Calculated properties

ordered Ba0.5Sr0.5ZrO3 in P4/mmm by PBE0@PBE => computed VBM–CBM gap 5.8 eV
PbSiC2 in P63mc by DFT-PBEsol => computed VBM–CBM gap 0.7 eV
FeS in R-3m by DFT (LDA) => computed VBM–CBM gap 0.0 eV; vs measured: FeS (phase not stated): band gap 0.1 eV
sodium chromium oxide in C2/m by DFT (LDA) => computed VBM–CBM gap 1.4 eV
YSc2N3 in I4/mmm, ε_biax = +0.8% in the (001) plane by LAK => computed VBM–CBM gap 0.6 eV
CsBiF6 in R-3, +1% biaxial strain in the (0001) plane, other dimensions held by HSE06@PBE => computed VBM–CBM gap 5.1 eV
TiNi in Pmma, at 9 GPa by WC => computed VBM–CBM gap 0.0 eV; vs measured: TiNi (phase not stated) at ambient pressure: band gap 0 eV (metallic, no gap)
TiWO5 in I4mm by hybrid DFT (HSE06) => computed VBM–CBM gap 1.9 eV
Co2PtAl4 in Cm, lattice parameters set to Co2NiAl4 values by DFT (r2SCAN) => computed VBM–CBM gap 0.0 eV
LaAu in Pm-3m by vdW-DF-C09 => computed VBM–CBM gap 0.0 eV
Hg2CdTe3 in C2, under biaxial strain of +2.4% in the (001) plane, other dimensions fixed by DFT-PBE => computed VBM–CBM gap 0.8 eV
NiZnInBi in P3m1, ε_biax = +1.5% in the (0001) plane by DFT (LDA) => computed VBM–CBM gap 0.0 eV
LiSb in P4/mmm by DFT (r2SCAN) => computed VBM–CBM gap 0.0 eV
Pb3Sn2TiO9 in Pm, ε_biax = -0.8% in the (001) plane by DFT-PBEsol => computed VBM–CBM gap 1.7 eV
WSSe, atomically thin sheet by HSE06@PBE => computed VBM–CBM gap 2.4 eV
Ba2TiSnO6 in Fm-3m by DFT-PBEsol => computed VBM–CBM gap 3.1 eV